Crystal  Symmetry  Theory  Formation energy [eV/atom]
HgTiS₂  No. 166  PET-OMAD-S (machine-learned potential)  -1.02